Calculated properties

| Formula | Symmetry | Method | Remark | Formation energy referenced to the P-3m1 phases of PdSe2 and PdS2 [meV/atom] |
|---|---|---|---|---|
| ordered PdSe0.75S1.25 | No. 156 | PET-OMat-S (machine-learned potential) | doubtful: it includes the strain energy of another functional's geometry | 6.847 |
| ordered PdSe1.5S0.5 | No. 164 | vdW-DF3-opt1 | doubtful: it includes the strain energy of another functional's geometry | 2.205 |
| ordered PdSe0.25S1.75 | No. 156 | PET-OMat-S (machine-learned potential) | doubtful: it includes the strain energy of another functional's geometry | 3.163 |